DFT results

- aqueous Si(OH)-O at a bridgehead of the cage Si(OSiH2O)3SiH, before any attack on the bond shown by the dash: B3LYP-D4/C-PCM Si-O distance (bond to the leaving group) 1.628 Å